DFT results

formula & symmetry & functional & shear modulus μ [GPa] & tensile modulus [GPa] \\
\hline
Sr2MnRuO6 & I4/m & r²SCAN & 81 & 209 \\